adsorbed SiF + adsorbed H → adsorbed HF + adsorbed Si over Ru(0001) | rev-vdW-DF2 (remark: not checked against measurements) | ΔE<sub>r</sub> (each adsorbed species calculated separately) 2.05 eV
reaction Mo((CH3)3CN)2(N(CH3)2)2* + O* → Mo(CH3C(CH2)(CH3)N)((CH3)3CN)(N(CH3)2)2* + OH* on Mo(321) | optB88-vdW//rev-vdW-DF2 (remark: this method puts whole depositions too far uphill) | ΔE<sub>r</sub> (each adsorbed species calculated separately) -0.29 eV